Simulation summary

Compound & System & Functional & Remark & Minimum segregation energy over all sites, relative to a substitutional site in bulk TiSi₂ (negative if bound) [eV] \\
\hline
S substituting for Si at the coincidence interface of C54 TiSi2(001) with two sheets of graphene & one solute atom per 0.59 nm², matched at 1:4 surface cells, rotated by 0.1°, graphene strained by -2.8% and -3.4%, with a the shortest axis and c the longest & rev-vdW-DF2 & not checked against measurements; an idealized interface, with no sites tried inside the graphene & -1.42 \\